Simulation summary

At the DFT-r2SCAN level, monoclinic Ba₃Pd₃Zn₃Ga₂Si (space group Cm) (remark: doubtful) shows a BaPdZnGa–BaPdZnSi mixing energy (R3m endmembers as reference) of 4.053 meV/atom.